Computed values

## a-InGaZnO4 containing one V_O (cooling rate = 270 K/ps), mean over sites
DD-PBE0 + transition-state theory with r²SCAN prefactors results
remark: a learned potential made the glass; not checked against measurements; in r2SCAN it would probably ionise first at most sites; a larger cell would probably lower r2SCAN's barrier at most sites
log10(rate/s⁻¹) at T = 100 °C, vacancy migration by the lowest-barrier single hop, charge 0: -8.8
log10(rate/s⁻¹) at T = 250 °C, vacancy migration by the lowest-barrier single hop, charge 0: -2.3
log10(rate/s⁻¹) at T = 400 °C, vacancy migration by the lowest-barrier single hop, charge 0: 1.4

## H_i in amorphous In2O3, mean over sites
HISS + transition-state theory with r²SCAN prefactors results
remark: a learned potential made the glass; not checked against measurements; leaves out hops that are too fast for the theory, which lowers the mean
common logarithm of the proton jump frequency in s⁻¹ from one O to another over the lowest barrier, charge state +1, at 400 °C: 8.7